Compound	Space group	Theory	Remark	Energy of formation [eV/atom]
In12P6As3BiSb2	P1	revPBE	doubtful: it includes the strain energy of another functional's geometry	-0.17
SnSi3SSe7	P1	r2SCAN+D3(BJ)	doubtful: it includes the strain energy of another functional's geometry	-0.50
LaNi2P2	I4/mmm	PET-OMat-S (machine-learned potential)	-	-1.01
Li6AsPO8	Pm	MACE-MPA-0+D3(BJ) (machine-learned potential)	-	-2.37